Computed values

When a (10-12)-oriented NdAgPb surface [No. 186] (outermost layer a half-occupied layer of Ag, subsurface Pb and 2 Nd and, on the other side, outermost layer a half-occupied layer of Ag, subsurface Pb) is calculated with DFT-r2SCAN, the mean surface energy is 0.98 J/m² and the mean tensile surface stress averaged over directions is 0.7 N/m.

When a (10-11)-oriented hexagonal zirconium monophosphide surface (outermost layer Zr, subsurface P and, on the other side, outermost layer P, subsurface Zr and P) is calculated with DFT-r2SCAN, the mean surface energy is 1.59 J/m² and the mean tensile surface stress averaged over directions is 0.9 N/m.

When a (001)-oriented Sr2Mn3Sb2O2 surface [No. 139] (outermost layer Sr, subsurface MnO2 and, on the other side, outermost layer Sb, subsurface 2 Mn) is calculated with DFT-r2SCAN, the mean surface energy is 1.15 J/m² and the mean tensile surface stress averaged over directions is 1.8 N/m.

When a (011)-oriented weberite-type Ag2MgInF7 surface (outermost layer a half-occupied layer of F, subsurface F and F and, on the other side, outermost layer a half-occupied layer of F, subsurface F) is calculated with DFT-r2SCAN, the mean surface energy is 0.58 J/m², the filled surface states above valence top is 0.36 eV and the mean tensile surface stress averaged over directions is 0.6 N/m.

We ran DFT-r2SCAN on a (100)-oriented ordered Fe3Sn0.5Si0.5 surface [No. 123] (outermost layer Fe3Si, subsurface Fe3Sn and, on the other side, outermost layer Fe3Sn, subsurface Fe3Si) and found that its mean surface energy is 1.88 J/m² and its mean tensile surface stress averaged over directions is 2.4 N/m.

When a (110)-oriented cubic Laves phase terbium dialuminide surface (outermost layer TbAl, subsurface Al and, on the other side, outermost layer Al, subsurface TbAl) is calculated with DFT-r2SCAN, the mean surface energy is 1.51 J/m² and the mean tensile surface stress averaged over directions is 1.0 N/m.

We ran DFT-r2SCAN on the (0001) surface of Y5Ge3O [P63/mcm] (ending in Y2O over Y3Ge3 and, on the other side, ending in Y3Ge3 over Y2O) and found that its mean surface energy is 1.26 J/m² and its mean tensile surface stress averaged over directions is 0.2 N/m.

When a (010)-oriented Ca7In3O2 surface [No. 65] (outermost layer Ca, subsurface In and, on the other side, outermost layer Ca2O, subsurface CaIn) is calculated with DFT-r2SCAN, the mean surface energy is 0.70 J/m² and the mean tensile surface stress averaged over directions is 1.0 N/m.

We ran r2SCAN+U on the (110) surface of CaCu3Co4O12 [Im-3] (ending in 2 O over O) and found that its mean surface energy is 1.22 J/m² and its mean tensile surface stress averaged over directions is 0.8 N/m.

We ran r2SCAN+rVV10 on a (010)-oriented Sr5Cd2Sb5F surface [No. 63] (outermost layer a half-occupied layer of Sb, subsurface 2 Sr and, on the other side, outermost layer a half-occupied layer of Sb, subsurface Sr) and found that its mean surface energy is 0.82 J/m² and its mean tensile surface stress averaged over directions is 0.1 N/m.

We ran DFT-r2SCAN on a (10-11)-oriented La2RhAl3 surface [No. 194] (outermost layer Al, subsurface Rh and, on the other side, outermost layer La, subsurface La and 2 Al) and found that its mean surface energy is 1.21 J/m² and its mean tensile surface stress averaged over directions is 1.5 N/m.

When a (10-11)-oriented Nb2Ru3Ge2 surface [No. 160] (outermost layer Ge, subsurface Ru, Nb, Ru, Ge and Ru and, on the other side, outermost layer Nb, subsurface Ru, Ge, Ru, Nb and Ru) is calculated with DFT-r2SCAN, the mean surface energy is 2.39 J/m² and the mean tensile surface stress averaged over directions is 1.9 N/m.